DFT (PBEsol) run on AlSb, carbon replacing aluminum, defect charge of -1 (remark: its small supercell probably lowers the symmetry; from a small supercell, whose images affect the defect strongly) finished: C–Sb distance to the 4 nearest Sb neighbors = 2.36 Å, C–Sb bond-stretching force constant (4 nearest Sb neighbours) = 3.7 eV/Å²